First-principles data

* Al5P3As2 (Cm): MACE-MPA-0 (machine-learned potential) compression modulus 92 GPa
* HfLa2O6Sr (R3): r2SCAN compression modulus 112 GPa
* Ag3GaIn2O6 (C2/m): PET-OMAD-S (machine-learned potential) compression modulus 128 GPa
* BePbSn2Te4 (P2/m): PBEsol compression modulus 48 GPa
* Cu2LaO2Te2Y (P4mm): HSE06 compression modulus 74 GPa
* AuZnZr2 (P4mm): PBEsol compression modulus 128 GPa
* BaSc2ZnSe5 (I4/mcm): PBEsol compression modulus 64 GPa
* GeHfO3 (P2_1/m): PBEsol compression modulus 94 GPa
* C2Hf4InMg (P-6m2): PBEsol compression modulus 118 GPa
* Y4Se3S3 (Pmc21): PBEsol compression modulus 74 GPa
* S4VW2 (C2/m): MACE-MPA-0 (machine-learned potential) compression modulus 106 GPa
* Al5N4P (Imm2): PET-OMAD-S (machine-learned potential) compression modulus 160 GPa